{"formula": "Ti4Nb2CN5", "sg": "C2/m, monoclinic", "xc": "r²SCAN", "shortest distance between two atoms [Å]": 2.105}
{"formula": "BaSrCrO4", "sg": "P2_1/m, monoclinic", "xc": "HSE", "shortest distance between two atoms [Å]": 1.732}
{"formula": "In3Ga2Sn2", "sg": "C2/m, monoclinic", "xc": "GGA-PBEsol", "shortest distance between two atoms [Å]": 2.702}
{"formula": "Ti2WCu4Al", "sg": "P2_1/m, monoclinic", "xc": "r²SCAN", "shortest distance between two atoms [Å]": 2.498}
{"formula": "GeTe2", "sg": "C2/c, monoclinic", "xc": "r²SCAN", "shortest distance between two atoms [Å]": 2.605}
{"formula": "Ag2B2SSe3", "sg": "C2, monoclinic", "xc": "HSE", "shortest distance between two atoms [Å]": 1.921}
{"formula": "CaO2", "sg": "C2/c, monoclinic", "xc": "HSE", "shortest distance between two atoms [Å]": 1.465}
{"formula": "Cd3Hg2S2Te3", "sg": "Cm, monoclinic", "xc": "r²SCAN", "shortest distance between two atoms [Å]": 2.549}
{"formula": "AuO", "sg": "P21/c", "xc": "r²SCAN", "shortest distance between two atoms [Å]": 2.007}
{"formula": "KCaBrI2", "sg": "P2_1/m, monoclinic", "xc": "r²SCAN", "shortest distance between two atoms [Å]": 2.793}
{"formula": "Pd6ZnIn5", "sg": "C2/m", "xc": "r²SCAN", "shortest distance between two atoms [Å]": 2.690}
{"formula": "Pt2Pd8Bi", "sg": "C2/m, monoclinic", "xc": "r²SCAN", "shortest distance between two atoms [Å]": 2.744}
{"formula": "Y3Zn2Si4", "sg": "C2/m, monoclinic", "xc": "r²SCAN", "shortest distance between two atoms [Å]": 2.329}
{"formula": "SrZrPdTe3", "sg": "P2_1/m, monoclinic", "xc": "r²SCAN", "shortest distance between two atoms [Å]": 2.665}
{"formula": "SrCF", "sg": "C2/m, monoclinic", "xc": "HSE", "shortest distance between two atoms [Å]": 1.246}
{"formula": "Au3InGaSb", "sg": "P2_1/m, monoclinic", "xc": "r²SCAN", "shortest distance between two atoms [Å]": 2.625}